| compound | symmetry | system | functional | result | observed |
|---|---|---|---|---|---|
| Sr2Mo2CP2 | C2/m | +1% biaxial strain in the (100) plane | MGGAC | DOS within ~0.2 eV of EF 0.657 states/eV per atom | - |
| LiBGeO4 | I-4 | +1% biaxial strain in the (110) plane | PBEsol | wavenumber of the lowest-lying optical phonon at the Brillouin zone centre (negative if imaginary) 225.8 1/cm; direction-averaged optical dielectric constant 3.043; long-wavelength refractive index n∞ averaged over polarisation directions 1.744 | unstrained LiBGeO4 (I-4): refractive index 1.6857 (at 589 nm, middle principal value) |
| NiO | I4/mmm | ++− spin pattern | PBEsol+U+SOC | net spin moment 0.3 μB/atom | - |
| NbBiCa2O6 | C2/m | uniaxially strained by -3% along [010] | GLLB-SC | hole effective mass (harmonic mean over directions) 0.627 mₑ | - |